Computed values

K4Nb2W3O16 (space group Fmm2) / r2SCAN / density 5.92 g/cc / energy relative to the most stable decomposition products 71 meV per atom / atomisation energy per atom 5.90 eV/atom
ordered Hf0.5Zr0.5OF2 (space group #5), no spin / r2SCAN / ΔHf -3.92 eV/atom
Ga2CdSiSb4 (space group #121) / r²SCAN+rVV10 / magnetic moment 0.00 μ_B/atom
CoBa2SbO6 (space group #123) / r2SCAN / volume 13.3 Å3/atom
Fe3CaO4 (space group #131) / PBE / maximum local magnetic moment 2.86 μB / μ_0M_s 0.54 T / magnitude of the spin polarization at the Fermi level 37 % / energy advantage of parallel spin alignment over the best alternative arrangement -35 meV per magnetic atom
Ti5As6 (space group #163) / r2SCAN / density 5.53 g/cc / energy relative to the most stable decomposition products 43 meV per atom / atomisation energy per atom 4.61 eV/atom / electronic density of states at the Fermi level N(EF) 0.46 per eV per atom
Al4NiCe (space group #63) / PBE / magnetic moment 0.00 μ_B/atom
ordered CuI0.75Br0.25 (space group #215) / HSE06+D3 / volume 25.4 Å3/atom
Co2Sr7O11 (space group #139) / r2SCAN / ΔHf -2.47 eV/atom
Cs3Fe4P4O16 (space group #1) / r2SCAN / calculated VBM–CBM gap 0.00 eV
Hf4Ta2O13 (space group P-1) / HSE06 / ΔHf -3.35 eV/atom
CsTlY2S4 (space group P2/m) / HSEsol / calculated Eg (direct) 2.99 eV / density 4.99 g/cc / energy relative to the most stable decomposition products 11 meV per atom
VO (space group #194) / r²SCAN+U+rVV10 / calculated Eg (direct) 2.56 eV
CsPbBiBr6 (space group P21) / r²SCAN+rVV10 / calculated VBM–CBM gap 3.36 eV
Fe17Y2C3 (space group #166) / r2SCAN / magnetic moment 1.91 μ_B/atom
RbCuCoF7 (space group Imma) / r²SCAN+U / volume 14.4 Å3/atom
BaMgI4 (space group I41/a) / r²SCAN+rVV10 / density 4.42 g/cc / energy relative to the most stable decomposition products 47 meV per atom / atomisation energy per atom 3.25 eV/atom
GeSi2O6 (space group #5) / r²SCAN0 / volume 12.8 Å3/atom
TiVO3 (space group R-3) / r²SCAN+U / volume 10.5 Å3/atom
FeCuK2O4 (space group #166) / r²SCAN+U (remark: the magnetic order is undecided) / maximum local magnetic moment 4.04 μB / μ_0M_s 0.36 T / energy advantage of parallel spin alignment over the best alternative arrangement -1 meV per magnetic atom
FeSnB2O6 (space group #148) / r²SCAN+U / volume 9.9 Å3/atom
half-Heusler NiMgSb (space group #216) / r2SCAN / ΔHf -0.44 eV/atom
TcMoLi2O6 (space group #146) / r2SCAN / magnetic moment 0.00 μ_B/atom
PbLi2GeS4 (space group #121) / r²SCAN+rVV10 / density 4.25 g/cc / energy relative to the most stable decomposition products -20 meV per atom / atomisation energy per atom 3.80 eV/atom [experiment: density = 4.244 g/cm³ (tetragonal, 173 K, calculated from X-ray cell)]